Computed values

At the r²SCAN on r²SCAN+rVV10 geometries level, one Ne atom in amorphous phase of HfO2 (bottleneck of one cell, d(center–nearest atom) = 1.56 Å in the unperturbed host, guest–host d_min = 2.21 Å for Ne···O) (remark: not checked against measurements; a learned potential made the glass; bonds of the glass change; the gas only turns or shifts at the saddle; a structure isn't fully relaxed) shows a diffusion barrier (highest point on the lowest-barrier path through the glass, relative to the lowest-energy site) of 2.14 eV.

At the r²SCAN+rVV10 level, one Ne atom in hydrogenated amorphous silicon carbonitride (a-SiCN:H, 21 at.% H, Si46N32C26H28 cell) (remark: not checked against measurements; the glass is a bond-switching model; in some cells the top is approximate, as no saddle converged, or counted from a lower form of the glass) shows a median of E_TS − E_min for diffusion over 5 cells (TS: highest point of the easiest path through the glass, min: lowest-energy site) of 1.13 eV and a ZPE-corrected E_a for diffusion (energy maximum on the lowest-barrier route through the amorphous solid, relative to the deepest site, median of 5 cells) of 1.14 eV.

According to r²SCAN+rVV10, one Kr atom in amorphous SiBCN with 8% H (modelled as Si28B24N54C8H10) (at one cell's bottleneck, in a ring of 8 Si, 3 B and 11 N atoms, centred 1.94 Å from the nearest atom of the undisturbed glass, closest contact Kr to H 2.37 Å) (remark: not checked against measurements; the glass is a bond-switching model; counted from a lower form of the glass) has a diffusion barrier (highest point on the lowest-barrier path through the glass, relative to the lowest-energy site) of 2.49 eV.